hexagonal MoWSe2Te2 (P-6m2, no. 187), +2.4% biaxial strain in the (0001) plane / rev-vdW-DF2 (remark: doubtful: the gap is so narrow that the bands may be inverted) / electron effective mass: 0.66 m₀
tetragonal TiZrBa2O6 (P4mm, no. 99) / DFT-PBEsol / electron effective mass: 0.61 m₀